| Crystal | System | Theory | Remark | E_seg at the most stable site vs. the same site type in bulk CuAl2 (negative if bound) [eV] |
|---|---|---|---|---|
| Ag substituting for Al at the Σ5 (310)[001] symmetric tilt grain boundary in θ-CuAl2 | solute coverage 1.1 atoms/nm² | PBEsol | not checked against measurements; may include another fault beside the boundary | -0.43 |